According to r2SCAN+D3(BJ), the (110) surface of TiRuPtAl (P4mm) (11.1 Å film) has a density of states within about 0.2 eV of the Fermi energy of 0.358 states/eV per atom.
At the optB88-vdW level, monoclinic Zn3Ni7 (#12) shows a density of states within about 0.2 eV of the Fermi energy of 0.936 states/eV per atom, a degree of spin polarisation around EF of -32.16 % and a maximum site-projected spin moment of 0.291 μ_B.
At the BEEF-vdW level, tetragonal ZnRh2Ge (#123) shows a density of states within about 0.2 eV of the Fermi energy of 0.381 states/eV per atom and an average Fermi velocity of 4.510 10⁵ m/s.
According to DFT-HSE06, a monoclinic MoW4Nb(100) slab (#12) (3.9 Å thick layer) has a density of states within about 0.2 eV of the Fermi energy of 0.677 states/eV per atom.
At the r2SCAN+rVV10 level, a hexagonal Al3Co(0001) slab (#194) (11.2 Å thick layer) shows a density of states within about 0.2 eV of the Fermi energy of 0.550 states/eV per atom.
At the DFT-HSE06 level, a tetragonal AlSr2O4(001) slab (#139) (12.4 Å thick layer) shows a density of states within about 0.2 eV of the Fermi energy of 0.743 states/eV per atom.
According to DFT-PBEsol, the (100) surface of ZrTiAg (P4/nmm) (10.4 Å film) has a density of states within about 0.2 eV of the Fermi energy of 1.234 states/eV per atom.
According to DFT-r2SCAN, a monoclinic YCaO4(010) slab (#8) (5.6 Å thick layer) has a density of states within about 0.2 eV of the Fermi energy of 0.683 states/eV per atom.
At the HSEsol level, a monoclinic Al3CuAg4(110) slab (#10) (9.8 Å thick layer) shows a density of states within about 0.2 eV of the Fermi energy of 0.242 states/eV per atom.
At the DFT-HSE06 level, a (010) film of Fe5Ni (about 15 Å thick ({110} on the underlying cubic axes), with Ru for the outermost Fe) (remark: doubtful: the result may owe much to the strain of another method's geometry) shows a density of states within about 0.2 eV of the Fermi energy of 0.412 states/eV per atom, a degree of spin polarisation around EF of -31.85 % and a maximum site-projected spin moment of 3.111 μ_B.
At the r2SCAN+D3(BJ) level, the (110) surface plane of orthorhombic zirconium monogermanide (ZrGe) (#62) (5.1 Å thick layer) shows a density of states within about 0.2 eV of the Fermi energy of 0.602 states/eV per atom.
According to DFT-HSE06, a cubic ZnCuNiRh(110) slab (#216) (10.2 Å thick layer) (remark: doubtful: the cells may be in different spin or electronic states, so their differences needn't come from the stated change) has a density of states within about 0.2 eV of the Fermi energy of 0.584 states/eV per atom.
According to DFT-HSE06, a CsCl-type PdCa(110) slab (14.7 Å thick layer) has a density of states within about 0.2 eV of the Fermi energy of 0.305 states/eV per atom.
According to DFT-r2SCAN, a (101) film of TaCu (about 10 Å thick ({221} on the underlying cubic axes), with Al for the outermost Cu) has a density of states within about 0.2 eV of the Fermi energy of 0.773 states/eV per atom.
At the DFT (LDA) level, a monoclinic Sc4NS(010) slab (#12) (6.7 Å thick layer) shows a density of states within about 0.2 eV of the Fermi energy of 1.042 states/eV per atom.
At the DFT-r2SCAN level, tetragonal Zn4Ag (#87) shows a density of states within about 0.2 eV of the Fermi energy of 0.268 states/eV per atom.
According to BEEF-vdW, hexagonal CuPtNb (#187) has a density of states within about 0.2 eV of the Fermi energy of 0.702 states/eV per atom and an average Fermi velocity of 4.841 10⁵ m/s.
According to v2-sregTM, a (001) slab of Al2GaCa (film thickness ~11 Å, plane indexed on the ordered lattice, Sn replacing the outermost Al atoms) (remark: doubtful) has a density of states within about 0.2 eV of the Fermi energy of 0.370 states/eV per atom.
According to MS-PBEl, a fluorite protactinium dioxide(111) slab (12.5 Å thick layer) has a density of states within about 0.2 eV of the Fermi energy of 1.120 states/eV per atom.
According to DFT-HSE06, the (010) surface of Ti2Ta2Zn (Fmmm) (4.3 Å film) has a density of states within about 0.2 eV of the Fermi energy of 0.988 states/eV per atom.
At the rVV10 level, Ba5Ga (P4/mmm) shows a density of states within about 0.2 eV of the Fermi energy of 1.489 states/eV per atom, a GH of 6.97 GPa, a VRH-averaged elastic modulus E of 17.45 GPa, a single-crystal elastic constant C11 of 28.67 GPa, a single-crystal elastic constant C12 of 3.44 GPa and a single-crystal elastic constant C13 of 7.07 GPa.
At the DFT-PBEsol level, a rhombohedral In2Zn2Mg2Sr(11-20) slab (#166) (9.2 Å thick layer) shows a density of states within about 0.2 eV of the Fermi energy of 0.492 states/eV per atom.
At the DFT-PBEsol level, a tetragonal Mn3P(100) slab (#82) (8.8 Å thick layer) (remark: doubtful) shows a density of states within about 0.2 eV of the Fermi energy of 0.975 states/eV per atom, a degree of spin polarisation around EF of -9.70 % and a maximum site-projected spin moment of 3.346 μ_B.
At the r2SCAN+D3(BJ)-ATM level, a hexagonal Sn2In3PdCa3(10-10) slab (#189) (6.5 Å thick layer) shows a density of states within about 0.2 eV of the Fermi energy of 0.787 states/eV per atom.